First-principles data

* hexagonal SnNb3S6 [P6_3/mcm]: r2SCAN with spin–orbit coupling (remark: The undoped crystal's own electrons and holes change the coefficient by 10 μV/K or more up to 10²¹ per cm³ at 300 K, up to 10²¹ at 600 K and up to 10²¹ at 900 K, and the second set's often at heavier doping and lower temperature too. Those values hang on the overlap, and on giving electrons and holes the same relaxation time. r2SCAN can close a real gap. HSE06 gives these bands no gap) undoped carriers of each sign (300 K) 2.9e+21 per cm³, undoped carriers of each sign (600 K) 2.9e+21 per cm³, undoped carriers of each sign (900 K) 2.9e+21 per cm³
* CuAu-I-type Ga2SbAs: HSE06 with spin–orbit coupling undoped carriers of each sign (300 K) 1e+14 per cm³, undoped carriers of each sign (600 K) 5.5e+16 per cm³, undoped carriers of each sign (900 K) 7e+17 per cm³
* FeSi-type osmium monosilicide [P2_13]: HSE06 with spin–orbit coupling undoped carriers of each sign (600 K) 2.2e+17 per cm³, undoped carriers of each sign (900 K) 5e+18 per cm³
* tetragonal HfCuSiAs [P4/nmm]: r2SCAN with spin–orbit coupling (remark: The undoped crystal's own electrons and holes change the coefficient by 10 μV/K or more up to 10²¹ per cm³ at 300 K, up to 10²¹ at 600 K and up to 10²¹ at 900 K, and the second set's often at heavier doping and lower temperature too. Those values, of which some even have their sign reversed, hang on the overlap, and on giving electrons and holes the same relaxation time. r2SCAN can close a real gap) undoped carriers of each sign (300 K) 7.4e+20 per cm³, undoped carriers of each sign (600 K) 7.9e+20 per cm³, undoped carriers of each sign (900 K) 8.8e+20 per cm³
* In2GeTe4 [I-42m]: r2SCAN with spin–orbit coupling (remark: The undoped crystal's own electrons and holes change the coefficient by 10 μV/K or more up to 10¹⁹ per cm³ at 300 K, up to 10²⁰ at 600 K and up to 10²⁰ at 900 K, and the second set's often at heavier doping and lower temperature too. Those values, of which some even have their sign reversed, hang on the gap, and on giving electrons and holes the same relaxation time. r2SCAN usually makes a gap too narrow. HSE06 gives these bands a gap of 0.29 eV) undoped carriers of each sign (300 K) 6.1e+18 per cm³, undoped carriers of each sign (600 K) 3e+19 per cm³, undoped carriers of each sign (900 K) 7.1e+19 per cm³
* orthorhombic Zr6O11 [Pmm2]: r2SCAN with spin–orbit coupling (remark: The undoped crystal's own electrons and holes change the coefficient by 10 μV/K or more up to 10¹⁸ per cm³ at 600 K and up to 10¹⁹ at 900 K, and the second set's often at heavier doping and lower temperature too. Those values hang on the gap, and on giving electrons and holes the same relaxation time. r2SCAN usually makes a gap too narrow. HSE06 gives these bands a gap of 1.15 eV) undoped carriers of each sign (600 K) 3.6e+17 per cm³, undoped carriers of each sign (900 K) 5.3e+18 per cm³
* Zr3Ni4Ge4 [Immm]: r2SCAN with spin–orbit coupling (remark: The undoped crystal's own electrons and holes change the coefficient by 10 μV/K or more up to 10²⁰ per cm³ at 300 K, up to 10²¹ at 600 K and up to 10²¹ at 900 K, and the second set's often at heavier doping and lower temperature too. Those values hang on the overlap, and on giving electrons and holes the same relaxation time. HSE06 gives these bands no gap) undoped carriers of each sign (300 K) 6e+20 per cm³, undoped carriers of each sign (600 K) 8.5e+20 per cm³, undoped carriers of each sign (900 K) 1.2e+21 per cm³
* AlGeTe3 [P-31m]: HSE06 with spin–orbit coupling undoped carriers of each sign (900 K) 2e+16 per cm³
* rhombohedral CdZnTe2 [R3m]: HSE06 with spin–orbit coupling undoped carriers of each sign (900 K) 2.6e+15 per cm³
* trigonal Ge2As2Se5 [P-3m1]: HSE06 with spin–orbit coupling undoped carriers of each sign (600 K) 1.4e+17 per cm³, undoped carriers of each sign (900 K) 2.5e+18 per cm³
* orthorhombic CuMgVO4 [Cmcm]: r2SCAN with spin–orbit coupling (remark: The undoped crystal's own electrons and holes change the coefficient by 10 μV/K or more up to 10¹⁸ per cm³ at 900 K, and the second set's often at heavier doping and lower temperature too. Those values hang on the gap, and on giving electrons and holes the same relaxation time. r2SCAN usually makes a gap too narrow. HSE06 gives these bands a gap of 2.62 eV) undoped carriers of each sign (600 K) 3.8e+15 per cm³, undoped carriers of each sign (900 K) 5.3e+17 per cm³
* tetragonal AgIn2AsS2 [I-4m2]: r2SCAN with spin–orbit coupling (remark: The undoped crystal's own electrons and holes change the coefficient by 10 μV/K or more up to 10¹⁹ per cm³ at 600 K and up to 10²⁰ at 900 K, and the second set's often at heavier doping and lower temperature too. Those values, of which some even have their sign reversed, hang on the gap, and on giving electrons and holes the same relaxation time. r2SCAN usually makes a gap too narrow. HSE06 gives these bands a gap of 0.77 eV) undoped carriers of each sign (300 K) 2.1e+16 per cm³, undoped carriers of each sign (600 K) 9.5e+17 per cm³, undoped carriers of each sign (900 K) 4.8e+18 per cm³